Formula, Symmetry, System, Functional, Remark, ΔE_sub [eV]
Cu2CdSiS4, "Pmn2_1, #31", "As replacing Cu, site fraction 1/8", DFT (PBEsol), -, 2.56
Fe3Al, Fm-3m, "Au substituting for Fe (next to 8 Fe), 1 in 24", DFT (PBEsol), -, 1.05
TiTaWMo intermetallic, "F-43m, #216", "Cr replacing Mo, site fraction 1/8", r2SCAN+rVV10, -, 0.30
Ta4GaTe4Se4, "F-43m, #216", "Pb replacing Ga, site fraction 1/4", BEEF-vdW, doubtful: it includes the strain energy of another functional's geometry, 1.84
Cu2HgSiS4, Pmn21, "Mo substituting for Si, 1 in 4", r2SCAN meta-GGA, -, 1.16
W2B (tungsten boride), "I4/mcm, #140", "Al replacing W, site fraction 1/16", r2SCAN meta-GGA, -, 0.27
Ga7AlN6P2, "P3m1, #156", "S replacing P (next to 1 Al and 3 Ga), site fraction 1/8", DFT (PBEsol), -, -0.49
PbSe2, I4/mcm, "Hf substituting for Pb, 1 in 8", revTPSS, doubtful: it includes the strain energy of another functional's geometry, -1.11
LaPd4Ag2 intermetallic, "I4/mmm, #139", "Cu replacing Ag, site fraction 1/8", DFT (PBEsol), -, 0.03
tetragonal CaWO4, -, "Sc replacing W, site fraction 1/8", DFT (PBEsol), -, 5.11
γ-Ti3O5, C2/c, "Rh substituting for Ti (site 1 of 2), 1 in 12", r2SCAN meta-GGA, -, 5.18
Sc2VO5 (scandium vanadium oxide), "I-4, #82", "Sb replacing vanadium (4-fold site), site fraction 1/5", DFT (PBEsol), -, 4.23
ZrZn3 intermetallic, "Pm-3m, #221", "Ta replacing Zr, site fraction 1/8", MACE-MPA-0 (machine-learned potential), -, 0.79
Au3VSe4 (gold vanadium selenide), "P-43m, #215", "Sb replacing Se, site fraction 1/16", DFT (PBEsol), -, 0.81
hexagonal MgB2, -, "Ag replacing Mg, site fraction 1/24", r2SCAN meta-GGA, doubtful, 2.18
Ta2Co intermetallic, "I4/mcm, #140", "Au replacing Co, site fraction 1/8", DFT (PBEsol), -, 1.05